DFT results

Q: What does AMSET (on r2SCAN's bands) give for CdInAsS (space group Pca21) (light: sun, lifetime: 1, gap: HSE06, bands: semilocal)?
A: The μn in the cell is 1224.2 cm2/V·s and the hole drift mobility in the PV cell is 43.6 cm2/V·s.